{"formula": "non-crystalline InGaZnO4", "case": "O atom (bonded to 2 In and 2 Zn; 3.70 Å from the defect) at an O vacancy (charge 0; the missing O was bonded to 1 In and 2 Zn; nearest metals Zn at 1.9 Å, In at 1.9 Å, Zn at 2.3 Å, Ga at 2.8 Å and Ga at 3.0 Å)", "xc": "DFT (r2SCAN)", "remark": "not checked against measurements; a learned potential made the glass; with the core hole its sign may differ", "O 1s binding energy shift without final-state effects, relative to the O average in the defect-free film [eV]": -0.30, "ΔEB(O 1s, initial state) with respect to the same site in the defect-free cell [eV]": -0.01}